First-principles data

r2SCAN+rVV10 gives LiBi4S7 in P1 a bulk modulus of 31 GPa.

GGA-PBEsol gives Cd3Ga3SbSi2O14 in P321 a density of 5.70 g/cm³ and an energy above competing phases of 20 meV/atom.

r²SCAN predicts that ordered ZnSn0.5Si0.5N2 in Pc has a formation energy of -0.51 eV/atom.

r²SCAN gives Ti7Al13(001) surface in P4/mmm a surface energy of 1.60 J/m2.

r²SCAN predicts that CoNi4Cu11 in R-3m (remark: the magnetic order is undecided) has a net magnetic moment of 0.28 μB/atom.

r²SCAN gives Mg2Ag7Ga3 in P-3m1 a bulk modulus of 87 GPa.

r2SCAN0 predicts that Sr8Ca7AgO16 in C2/m has a formation energy of -2.82 eV/atom.

OFR2 gives TaNiGe in Pnma a formation energy of -0.44 eV/atom.

r2SCAN+rVV10 gives FeZr4Ru3Te4 in Pm a largest atomic moment of 1.94 μB, a magnetisation of 0.00 T, a size of the spin polarisation at Fermi level of 0.00 % and a lead of parallel spins over the best other order of -69 meV per magnetic atom.

r2SCAN+rVV10 gives GeSb7Te4 in P-3m1 a shear modulus of 11 GPa and a Young's modulus of 32 GPa.

r2SCAN+rVV10 predicts that In2Se in R-3m has a theoretical band gap of 0.00 eV.

r²SCAN predicts that Mn3ZnB4(001) surface in Pmmm has a work function of 4.33 eV.